DFT results

Crystal	Space group	Theory	Remark	Result	measured
HfMoN2	P-6m2, No. 187	PET-OMAD-S (machine-learned potential)	-	elastic constant C44 150.1 GPa; Poisson's ratio (Hill average) 0.253; longitudinal speed of sound in a polycrystal 6.623 km/s; transverse speed of sound in a polycrystal 3.809 km/s; elastic Debye temperature 572.3 K	-
MgZnO2	P3m1	SevenNet-0 (machine-learned potential)	-	elastic constant C44 43.11 GPa; Poisson's ratio (Hill average) 0.341; longitudinal speed of sound in a polycrystal 6.668 km/s; transverse speed of sound in a polycrystal 3.276 km/s; elastic Debye temperature 474.3 K	-
TaMoN2	P-3m1, No. 164	PET-OMAD-S (machine-learned potential)	-	elastic constant C44 261.8 GPa	-
ordered HfGe0.5Si0.5O4	I-4, No. 82	SevenNet-l3i5+D3(BJ) (machine-learned potential)	-	elastic constant C44 77.84 GPa; highest zone-centre vibration of the computed cell 828.7 cm⁻¹; Poisson's ratio (Hill average) 0.325; longitudinal speed of sound in a polycrystal 6.684 km/s; transverse speed of sound in a polycrystal 3.404 km/s; elastic Debye temperature 526.0 K	-
Si3Ge2Sn	P3m1, No. 156	PBEsol	doubtful	elastic constant C44 42.01 GPa; Poisson's ratio (Hill average) 0.252; Vickers hardness (empirical estimate) 6.470 GPa	-
HfGeSi4N8	R3m, No. 160	PET-OMAD-S (machine-learned potential)	-	elastic constant C44 169.8 GPa; highest zone-centre vibration of the computed cell 913.4 cm⁻¹; energy of mixing from GeSi2N4 and HfSi2N4 in the R3m structure 33.59 meV/atom; Poisson's ratio (Hill average) 0.218; longitudinal speed of sound in a polycrystal 9.079 km/s; transverse speed of sound in a polycrystal 5.454 km/s	-
Sn2SiGe3	P3m1	PET-OMAD-S (machine-learned potential)	-	elastic constant C44 25.27 GPa	-
ThAsTe	P4/nmm, No. 129	SevenNet-l3i5 (machine-learned potential)	-	elastic constant C44 26.99 GPa; Poisson's ratio (Hill average) 0.343; longitudinal speed of sound in a polycrystal 3.364 km/s; transverse speed of sound in a polycrystal 1.645 km/s; elastic Debye temperature 182.0 K	-
Si9C	R3m	Tersoff (force field)	-	elastic constant C44 54.49 GPa	-
Fe2CoNi	P4/mmm, No. 123	EAM (force field)	-	elastic constant C44 97.55 GPa	-
TaSi3C4	P3m1, No. 156	PET-OMat-S (machine-learned potential)	-	elastic constant C44 72.69 GPa; Poisson's ratio (Hill average) 0.258; longitudinal speed of sound in a polycrystal 7.873 km/s; transverse speed of sound in a polycrystal 4.499 km/s; elastic Debye temperature 660.7 K	-
Cs3K3ZnSe4	P63mc	PET-OMat-S (machine-learned potential)	-	elastic constant C44 6.75 GPa; highest zone-centre vibration of the computed cell 161.7 cm⁻¹; energy of mixing from K6ZnSe4 and Cs6ZnSe4 in the P63mc structure 16.71 meV/atom; Poisson's ratio (Hill average) 0.311; longitudinal speed of sound in a polycrystal 2.626 km/s; transverse speed of sound in a polycrystal 1.374 km/s	-
PbSi2Ge3	I-4m2, No. 119	PET-OMAD-S (machine-learned potential)	-	elastic constant C44 31.21 GPa	-
YSc6N7	R-3m, No. 166	MACE-MPA-0 (machine-learned potential)	-	elastic constant C44 149.0 GPa; Poisson's ratio (Hill average) 0.172	-
BiSbSe3	R3m	PBE+D3(BJ)	-	elastic constant C44 29.93 GPa; highest zone-centre vibration of the computed cell 193.4 cm⁻¹; Poisson's ratio (Hill average) 0.241	-
hexagonal diamond Si	-	PBEsol	-	elastic constant C44 47.35 GPa; Poisson's ratio (Hill average) 0.234; longitudinal speed of sound in a polycrystal 8.664 km/s; transverse speed of sound in a polycrystal 5.105 km/s; elastic Debye temperature 619.9 K	Si (Fd-3m): Poisson's ratio = 0.22 (298 K), longitudinal speed of sound = 8430 m/s, transverse speed of sound = 5.34 km/s; Si (phase not stated): Debye temperature = 645 K (listed as high-temperature value)
PtCuSn2	P-3m1, No. 164	MACE-MPA-0 (machine-learned potential)	-	elastic constant C44 26.75 GPa	-
W2CSi	P-6m2, No. 187	PET-MAD-S 1.6 (machine-learned potential)	-	elastic constant C44 194.6 GPa; Poisson's ratio (Hill average) 0.275; longitudinal speed of sound in a polycrystal 5.914 km/s; transverse speed of sound in a polycrystal 3.293 km/s; elastic Debye temperature 470.4 K	-
ordered Hg0.5Cd0.5Te	P-4m2, No. 115	PBEsol	doubtful	elastic constant C44 15.89 GPa; Poisson's ratio (Hill average) 0.379; longitudinal speed of sound in a polycrystal 2.868 km/s; transverse speed of sound in a polycrystal 1.266 km/s; elastic Debye temperature 130.8 K	-
HfTaC2	P4/mmm, No. 123	PET-OMAD-S (machine-learned potential)	-	elastic constant C44 128.0 GPa; Poisson's ratio (Hill average) 0.240; longitudinal speed of sound in a polycrystal 5.959 km/s; transverse speed of sound in a polycrystal 3.484 km/s; elastic Debye temperature 509.6 K	-
MgCdZnO3	P3m1, No. 156	MACE-MPA-0+D3(BJ) (machine-learned potential)	-	elastic constant C44 22.26 GPa; Poisson's ratio (Hill average) 0.380	-
WZ AlAs	-	PBE	-	elastic constant C44 31.66 GPa	-
InGaNAs	P3m1, No. 156	MACE-MPA-0 (machine-learned potential)	-	elastic constant C44 24.33 GPa	-
Co3Pt2Cu3	P-4m2	MACE-MPA-0 (machine-learned potential)	-	elastic constant C44 100.3 GPa	-